crystal & case & functional & Se–O nearest-neighbour bond length for charge +6 [Å] & distance of the Se atom from the lattice site, charge +6 [Å] & Se–O nearest-neighbour bond length for charge +4 [Å] & distance of the Se atom from the lattice site, charge +4 [Å] & Se–O nearest-neighbour bond length for charge +2 [Å] & distance of the Se atom from the lattice site, charge +2 [Å] \\
\hline
monoclinic hafnium(IV) oxide & selenium substitutional on oxygen (Se$_\text{O}$), on the 4e site with 3 Hf + 1 O neighbours at a mean 2.19 Å & r²SCAN & 1.74 & 1.83 & 1.82 & 1.85 & 2.04 & 1.46 \\